formula	symmetry	functional	elastic constant (C44) [GPa]	elastic constant (C55) [GPa]	elastic constant (C66) [GPa]	elastic constant (C14) [GPa]	elastic constant (C15) [GPa]	elastic constant (C16) [GPa]
AgRu2(P2O7)2	P-1, no. 2	r2SCAN	53.6	61.1	32.1	12.5	19.5	-15.2